First-principles data

ScTa₂Ga₄ (I4/mmm), (001) in-plane biaxial strain of -1.5% by mBEEF => density of states within about 0.2 eV of the Fermi level 0.359 states/eV per atom
Ru₄Rh₃Co (Pm), +1.6% biaxial strain in (001), no Poisson relaxation by PBEsol => density of states within about 0.2 eV of the Fermi level 1.147 states/eV per atom, spin polarisation near the Fermi level 5.58 %, largest spin moment on one atom 1.490 μB, mean in-plane stress, positive in tension 10.60 GPa
MnAl2 (P4/mmm), on the lattice of MnGa2 by PBEsol => density of states within about 0.2 eV of the Fermi level 0.650 states/eV per atom, mean Fermi velocity 3.315 10⁵ m/s, spin polarisation near the Fermi level 9.68 %, shear modulus (Hill average) 72.77 GPa, Young's modulus (Hill average) 176.4 GPa, elastic constant C11 259.3 GPa
Mn₂Fe₂Co₃ (Cm) by HSE06 => density of states within about 0.2 eV of the Fermi level 0.252 states/eV per atom, spin polarisation near the Fermi level -10.87 %, largest spin moment on one atom 3.571 μB
TiNb₂Si₂ (P4/mbm), (001) in-plane biaxial strain of -0.75% by SCAN+rVV10 => density of states within about 0.2 eV of the Fermi level 0.258 states/eV per atom
AgCu₂HfSe₄ (I4̄2m) by PBEsol => density of states within about 0.2 eV of the Fermi level 0.828 states/eV per atom
ZrTiN2 (C2/m) by WC => density of states within about 0.2 eV of the Fermi level 0.408 states/eV per atom
Zr2Sn (P4/nmm) by r2SCAN => density of states within about 0.2 eV of the Fermi level 0.735 states/eV per atom, shear modulus (Hill average) 36.66 GPa, Young's modulus (Hill average) 98.48 GPa, elastic constant C11 120.3 GPa, elastic constant C12 98.55 GPa, elastic constant C13 76.81 GPa